bare RuAl(110), C atom (in C6H18N3Si; bonded to 3 H and N; one of 6 alike) of reacted SiH(NMe2)3 (split into C6H18N3Si (on Ru) and H (on Ru)), coverage 1.00 per nm² by r2SCAN+rVV10 (remark: other products may be lower) -> d_min(C–H) 1.09 Å, longest C-H bond distance 1.10 Å, r(C-N) 1.45 Å, height h above the top non-H atom of the adsorbate-free slab 4.9 Å
clean NiAl(110), C atom (bonded to 3 H and N; one of 4 alike) of intact adsorbed SiH2(NMe2)2, surface coverage 1.08 nm⁻² by r2SCAN+rVV10 -> d_min(C–H) 1.09 Å, longest C-H bond distance 1.10 Å, r(C-N) 1.45 Å, height h above the top non-H atom of the adsorbate-free slab 3.6 Å
β-Si3N4(0001) slab terminated by 6.0 NH2 and 6.0 NH per square nanometer of surface, C atom (in C7H13HfN2; bonded to 3 H and N; one of 2 alike) of the adsorbed product of the step N-Hf(C5H5)(NMe2)2* + NH3 → N-Hf(C5H5)(NH2)(NMe2)* + HNMe2 (earlier: HfCp(NMe2)3 binds at N-H and loses NMe2 as HNMe2), surface coverage 0.67 nm⁻² by r2SCAN+rVV10 (remark: the product may have lower forms) -> d_min(C–H) 1.09 Å, longest C-H bond distance 1.10 Å, r(C-N) 1.45 Å, height h above the top non-H atom of the adsorbate-free slab 3.3 Å
uncovered (111) face of CoSi2 with a terminal silicon–cobalt–silicon trilayer, C atom (in C4H10Ga; bonded to 2 H, C and Ga; one of 2 alike) of reacted GaEt3 (split into C4H10Ga (on Co and Si) and C2H5 (on Si)), surface coverage 0.91 nm⁻² by r2SCAN+rVV10 (remark: other products may be lower) -> d_min(C–H) 1.09 Å, longest C-H bond distance 1.10 Å, internuclear distance of the carbon-carbon bond 1.53 Å, r(C-Ga) 1.99 Å, height h above the top non-H atom of the adsorbate-free slab 2.9 Å
Al2O3 (amorphous, 7.2 surface F per nm²), C atom (bonded to 3 H and N; one of 6 alike) of intact adsorbed SiH(NMe2)3, surface coverage 0.90 nm⁻² by r2SCAN+rVV10 (remark: one small patch, and a learned potential made the glass; the surface is metastable, as it has a lower form) -> d_min(C–H) 1.09 Å, longest C-H bond distance 1.10 Å, r(C-N) 1.46 Å, height h above the top non-H atom of the adsorbate-free slab 1.0 Å
bare TiO2 rutile (110) surface, C atom (in C2H6N; bonded to 3 H and N; one of 2 alike) of the adsorbed product of the step Hf(NMe2)4 → Hf(NMe2)3* + NMe2*, surface coverage 0.87 nm⁻² by r2SCAN+rVV10 (remark: the product may have lower forms) -> d_min(C–H) 1.09 Å, longest C-H bond distance 1.10 Å, r(C-N) 1.45 Å, height h above the top non-H atom of the adsorbate-free slab 1.6 Å
non-crystalline SiO2 carrying 4.1 OH per nm² of surface, C atom (in C4H12NSi; bonded to 3 H and N; one of 2 alike) of the adsorbed product of the step O-H* + SiMe2(NMe2)2 → O-SiMe2(NMe2)* + HNMe2, surface coverage 0.69 nm⁻² by r2SCAN+rVV10 (remark: one small patch, and a learned potential made the glass; the surface is metastable, as it has a lower form; the product may have lower forms) -> d_min(C–H) 1.09 Å, longest C-H bond distance 1.10 Å, r(C-N) 1.47 Å, height h above the top non-H atom of the adsorbate-free slab -0.7 Å
clean (0001) surface of hexagonal La2O3, C atom (in C2H6N; bonded to 3 H and N, and to La of the surface; C-N 1.45 Å, C-surface La 3.11 Å) of the adsorbed product of the step Hf(NMe2)4 → Hf(NMe2)3* + NMe2*, surface coverage 0.83 nm⁻² by r2SCAN+rVV10 (remark: the product may have lower forms) -> d_min(C–H) 1.10 Å, longest C-H bond distance 1.11 Å, height h above the top non-H atom of the adsorbate-free slab 1.7 Å